First-principles data

Q: What does spin-polarised G0W0 from HSE06 give for LiCuMnGeO$_4$ [I$\bar{4}$, tetragonal] (start: HSE06)?
A: The energy of the lowest unoccupied d state relative to the CBM (G0W0 on HSE06) is 3.41 eV.

Q: What does spin-polarised G0W0 from HSE06 give for MnF$_3$ [C2/c, monoclinic] (start: HSE06)?
A: The energy of the lowest unoccupied d state relative to the CBM (G0W0 on HSE06) is 0.00 eV.

Q: What does spin-polarised G0W0 from HSE06 give for Li4NbO5 [P-1] (start: HSE06)?
A: The energy of the lowest unoccupied d state relative to the CBM (G0W0 on HSE06) is 3.76 eV.